| Formula | System | Theory | Remark | Quadrupole coupling C_Q of ¹¹⁵In [MHz] | Field-gradient asymmetry η |
|---|---|---|---|---|---|
| amorphous oxide with a metal composition of In:Ga:Zn = 3:2:1 | In atom (neighbours O at 2.02, 2.03, 2.06 and 2.14 Å; nearest metal In at 3.22 Å; 2.37 Å from the defect) at an O vacancy (charge +2; the missing O was bonded to 4 In; nearest metals In at 2.2 Å, In at 2.4 Å, In at 2.5 Å, In at 2.5 Å and In at 3.0 Å) | DFT (r2SCAN) | such values missed their lab check, which had only other elements; a learned potential made the glass | 311 | 0.85 |